r²SCAN and r²SCAN+rVV10 run on CuLaBaSe₃ (space group Pnma, no. 62) finished: highest LO frequency of the IR-active modes = 216 1/cm
r²SCAN+U and HSE06 run on CoSr₃N₃ (space group P6₃/m, no. 176) finished: highest LO frequency of the IR-active modes = 655 1/cm
r²SCAN and r²SCAN+rVV10 run on TiS₃ (space group Cmcm, no. 63) finished: highest LO frequency of the IR-active modes = 565 1/cm
r²SCAN and HSE06 run on MnSrAsF (space group P4/nmm, no. 129) finished: highest LO frequency of the IR-active modes = 371 1/cm
r²SCAN+rVV10 and PBEsol+U run on ULi₂Br₆ (space group P3̄1c, no. 163) finished: highest LO frequency of the IR-active modes = 277 1/cm
r²SCAN and r²SCAN+rVV10 run on rock-salt SrPo finished: highest LO frequency of the IR-active modes = 144 1/cm
r²SCAN run on BaTeO₄ (space group P2₁/c, no. 14) finished: highest LO frequency of the IR-active modes = 780 1/cm
r²SCAN+rVV10 and HSE06 run on MnSmCsSe₃ (space group Cmcm, no. 63) finished: highest LO frequency of the IR-active modes = 263 1/cm
r²SCAN+U and HSE06 run on Nb₂MnCa₂O₈ (space group C2/c, no. 15) finished: highest LO frequency of the IR-active modes = 825 1/cm
r²SCAN run on Al₂Cs₃F₉ (space group P6₃/mmc, no. 194) finished: highest LO frequency of the IR-active modes = 720 1/cm
r²SCAN run on Pb2ZrTiO6 (space group P4mm) finished: highest LO frequency of the IR-active modes = 808 1/cm
r²SCAN and r²SCAN+rVV10 run on Ba₃SeF₃ (space group R3̄, no. 148) finished: highest LO frequency of the IR-active modes = 300 1/cm
r²SCAN and HSE06 run on Gd₂Ge₂O₇ (space group C2/m, no. 12) finished: highest LO frequency of the IR-active modes = 989 1/cm
r²SCAN and r²SCAN+rVV10 run on HfPbTl₂S₄ (space group C2/c, no. 15) finished: highest LO frequency of the IR-active modes = 325 1/cm
r²SCAN run on CuLaOSe (space group P4/nmm, no. 129) finished: highest LO frequency of the IR-active modes = 541 1/cm
r²SCAN+U and HSE06 run on Ni₂ZnF₆ (space group P4₂/mnm, no. 136) finished: highest LO frequency of the IR-active modes = 540 1/cm
r²SCAN and HSE06 run on IrPdBaO₆ (space group P312, no. 149) finished: highest LO frequency of the IR-active modes = 671 1/cm
r²SCAN+U and HSE06 run on FeSc(AsO4)2 (space group I-4m2) finished: highest LO frequency of the IR-active modes = 962 1/cm
r²SCAN run on Ca₂GeO₄ (space group Fddd, no. 70) finished: highest LO frequency of the IR-active modes = 794 1/cm
r²SCAN and r²SCAN+rVV10 run on ZnB₂F₈ (space group C2/m, no. 12) finished: highest LO frequency of the IR-active modes = 1338 1/cm
r²SCAN and r²SCAN+rVV10 run on SnHPO₃ (space group Cc, no. 9) finished: highest LO frequency of the IR-active modes = 2455 1/cm
PBEsol+U run on β-V₂Cu₂O₇ (space group C2/c, no. 15) finished: highest LO frequency of the IR-active modes = 1005 1/cm
r²SCAN+rVV10 and HSE06 run on NiRb₃O₂ (space group P4₂/mnm, no. 136) finished: highest LO frequency of the IR-active modes = 715 1/cm
r²SCAN+U+rVV10 and HSE06 run on CoB₂F₈ (space group C2/c, no. 15) finished: highest LO frequency of the IR-active modes = 1337 1/cm
r²SCAN and r²SCAN+rVV10 run on AgSbSeS (space group R3m, no. 160) finished: highest LO frequency of the IR-active modes = 249 1/cm
r²SCAN and r²SCAN+rVV10 run on SiP₂S₆ (space group R3, no. 146) finished: highest LO frequency of the IR-active modes = 582 1/cm
r²SCAN+U and HSE06 run on CrBiO₃ (space group C2/c, no. 15) finished: highest LO frequency of the IR-active modes = 677 1/cm
r²SCAN+U and HSE06 run on V₂FeAg₃O₈ (space group C2/c, no. 15) finished: highest LO frequency of the IR-active modes = 913 1/cm
r²SCAN run on simmonsite AlLiNa₂F₆ finished: highest LO frequency of the IR-active modes = 699 1/cm
r²SCAN run on InMgAgF₆ (space group P4₂nm, no. 102) finished: highest LO frequency of the IR-active modes = 549 1/cm
r²SCAN run on Ag3RhF6 (space group C2/m) finished: highest LO frequency of the IR-active modes = 554 1/cm
r²SCAN+rVV10 and HSE06 run on AuBi₂F₁₂ (space group P1̄, no. 2) finished: highest LO frequency of the IR-active modes = 610 1/cm